DFT results

When a neutral vacant platinum site in Pt11Ge6 in P-4m2 is calculated with r²SCAN, the change of the net moment by a vacancy is 0.00 μB.

When Ga38As33 in P31m is calculated with r2SCAN+rVV10, the density is 5.28 g/cm³, the energy above competing phases is 69 meV/atom, the cohesive energy is 3.39 eV/atom and the states at Fermi level is 0.18 per eV per atom.

When a (110) slab of Sc3TiRh4BiTe3 in P-43m is calculated with r2SCAN+rVV10, the surface energy is 1.41 J/m2.

We ran r²SCAN on a (0001) slab of Hf5Hg2B8 in P-3m1 and found that its surface energy is 0.96 J/m2.